Simulation summary

compound & system & functional & remark & result \\
\hline
amorphous InGaZnO$_{4}$ (a-InGaZnO$_{4}$) & In atom (bonded to 5 O; 3.71 Å from the defect) at interstitial H (charge -1; as H on metal; nearest metals Zn at 1.6 Å, Zn at 1.7 Å, Ga at 2.5 Å, Ga at 2.8 Å and In at 3.5 Å) & LAK on r2SCAN geometries & such values missed their lab check, which had only other elements; a learned potential made the glass; usually not the lowest form at this charge; includes a lasting rearrangement of the glass & quadrupole coupling constant C_Q of ¹¹⁵In 184 MHz \\
bare W(110) surface & tetrakis(tert-butoxo)hafnium adsorbed on a full inhibitor layer of acetylacetone (enol) (bound by Hacac → C5H7O2* + ½ H2; 2.7 per nm²), A = 1.48 nm² per cell & r2SCAN+rVV10 & - & closest H···H contact between the adsorbed molecule and the inhibitor layer 2.24 Å; elevation of the precursor's Hf above the highest non-hydrogen atom of the undisturbed layer 3.7 Å; net Bader charge of the adsorbed molecule 0.01 e \\
(0001) face of α-quartz (SiO$_{2}$), originally adsorbate-free and capped by Si-O-Si bridges, with 1.4 × 10¹⁴ O atoms/cm² each replaced by 2 F & surface area of 1.44 nm² per cell & r2SCAN+rVV10 & - & mean QTAIM (Bader) atomic charge of added F bonded to 1 Si -0.87 e; mean length of the F-Si bonds formed by added F with Si coordination number 1 1.570 Å \\
bare Ru(0001) surface & reaction Ru(tmm)(CO)3 → Ru(tmm)(CO)2* + CO* (Ru(tmm)(CO)3 = tricarbonyl(trimethylenemethane)ruthenium) at a full inhibitor layer of hexanethiol (bound by HexSH → C6H13S* + ½ H2; 5.7 per nm²), less one molecule per cell,, 1.57 nm² surface unit cell, gas-phase pressure of 10 Pa & transition-state theory on optB88-vdW//r2SCAN+rVV10 & not checked against measurements; from a constrained structure, not a true saddle; the inhibitors move aside, over an unknown barrier; the top may be a constrained point on the way into the layer; with estimated vibrations & Arrhenius activation energy for reaction from the adsorbed state (250 °C) 1.34 eV; common logarithm of the forward reaction rate coefficient (per second, from the adsorbed state) at 250 °C 0.0; log10 of the rate constant of the reverse reaction in s⁻¹ at 250 °C -0.1; log10 of the reactive sticking coefficient at 250 °C -11.3 \\
hydroxylated bixbyite Y2O3(111), with 3.1 bridging OH per nm² & Si atom (in C3H9Si; bonded to 3 C, and to O of the surface) of the adsorbed product of the step O-H* + SiMe3(NMe2) → O-SiMe3* + HNMe2, coverage 0.52 per nm² & PBEsol ΔSCF on r2SCAN+rVV10 geometries & its lab check passed, but had no case like this; the product may have lower forms & Si 2p3/2 binding energy (referenced to the vacuum level of the adsorbate-free surface, calibrated to one measured line) 104.86 eV \\
the reaction Al(C2H5)Cl2* → AlCl2* + C2H5* on Al-terminated Al3Ta(110) & - & RPBE//rev-vdW-DF2 & this method puts whole depositions too far uphill & energy of reaction with all species adsorbed separately 0.46 eV \\
fcc copper & - & r2SCAN + Boltzmann transport & - & electron-phonon resistivity ρ$_{e}$-ph at T = 295 K 1.66 uOhm cm; electron-phonon resistivity ρ$_{e}$-ph at T = 373 K 2.14 uOhm cm; electron-phonon resistivity ρ$_{e}$-ph at T = 673 K 3.96 uOhm cm \\
a 3-atom Au cluster on bare wurtzite ZnO(10-10) & lowest flat-lying form & r2SCAN+rVV10 & the flat form isn't level & shortest Au-Au bond length in the cluster 2.55 Å; minimum distance to surface O atoms 2.13 Å; Σq_Bader over the cluster atoms -0.13 e; sum of the Hirshfeld spin moments of the cluster atoms 0.6 Bohr magnetons; adhesion energy relative to the free cluster frozen in its supported geometry (positive = bound) 3.85 eV \\
O-covered Mo(110) (0.50 ML, threefold sites, 2×1) & N atom (bonded to 2 C and Sn, and to Mo of the surface; one of 2 alike) of intact adsorbed Sn(NMe2)4, surface concentration Γ = 0.89 nm⁻² & r2SCAN ΔSCF on r2SCAN+rVV10 geometries & not checked against measurements & N 1s binding energy shift with respect to N bound to 2 C and one Sn in gas-phase TDMASn after adding the work function of the adsorbate-free surface 0.12 eV; initial-state contribution to the N 1s core-level shift relative to N bonded to 2 C and Sn in gas-phase Sn(NMe2)4, after adding the work function of the adsorbate-free surface 2.34 eV; final-state (screening) part of the N 1s shift (relative to N bonded to 2 C and Sn in gaseous Sn(NMe2)4, after adding the adsorbate-free surface's work function) -2.22 eV \\
hexagonal lanthanum(III) oxide & Zn-on-La substitution, total magnetic moment 0 μB for q = -1 and 1 μB for q = -2 & HISS & one charge is never the lowest (negative U); from an extrapolated curve; such values missed their lab check & energy released on relaxing charge state -2 from the equilibrium geometry of charge state -1 to its own 1.42 eV \\
amorphous Ga$_{2}$O$_{3}$ (a-Ga$_{2}$O$_{3}$) & O atom (bonded to 3 Ga at 1.86 to 1.91 Å), pristine structure from quench run 1 & r2SCAN with semicore states & such values missed their lab check; a learned potential made the glass & electric quadrupole coupling constant C_Q of the O-17 nucleus 4.44 MHz \\
amorphous In-Ga oxide (In:Ga = 1:5) & O atom (bonded to 2 In and 2 Ga at 1.96 to 2.24 Å), defect-free, quenched sample 2 & HSE06 on r2SCAN geometries & such values missed their lab check; a learned potential made the glass & electric quadrupole coupling constant C_Q of the O-17 nucleus -3.17 MHz \\
surface step RhCl(CO)$_{2}$* + O* → RhCl(CO)* + CO$_{2}$* on an Rh(111) slab carrying 9.9 preadsorbed O atoms per nm² & in-plane cell area 1.01 nm² & rev-vdW-DF2 & the layer rearranges into a higher form than its reference, and a lower one may exist; the search may have missed a lower arrangement of the layer; the barrier may be too low, as DFT didn't follow the whole path; DFT didn't follow the whole path & length of the breaking Rh-C bond in the transition state 1.95 Å; length of the forming C-O bond in the transition state 1.68 Å; imaginary frequency of the transition state (magnitude, rigid slab) 428 1/cm; q$_{Bader}$(ads) at the TS -0.36 e; zero-point energy correction to the forward activation energy -0.05 eV \\
5-atom Rh nanocluster on ML h-BN & unreacted with the surface & DFT (PBEsol) & the same calculation in r2SCAN+rVV10 missed its lab check & energy of the heaped or upright form less the flat-lying form -2.13 eV \\
amorphous In-Ga-Zn oxide (In:Ga:Zn = 2:3:1) & O atom (bonded to 3 Ga; 3.73 Å from the defect) at an O vacancy (charge +2; the missing O was bonded to 1 In and 2 Ga; nearest metals Ga at 2.2 Å, In at 2.3 Å, Ga at 2.4 Å, Ga at 3.4 Å and Zn at 3.5 Å) & HSE06 on r2SCAN geometries & such values missed their lab check; a learned potential made the glass & electric quadrupole coupling constant C_Q of the O-17 nucleus 5.10 MHz \\
N_O defect in a-Ga-Zn-O (Ga/Zn = 1/5) & where the host O had one 1.80 Å bond to Ga and two bonds to Zn of 1.89 and 1.98 Å & hybrid DFT (HSE06) & a learned potential made the glass; not checked against measurements, and a related check on crystals missed; one site in one model & ΔE for filling V_O with ½N$_{2}$ (q = 0 → -1, E$_{F}$ = E$_{CBM}$, negative if favorable) 0.68 eV; ΔE for filling V_O with ½N$_{2}$ (q = +2 → -1, E$_{F}$ = E$_{CBM}$, negative if favorable) -0.25 eV \\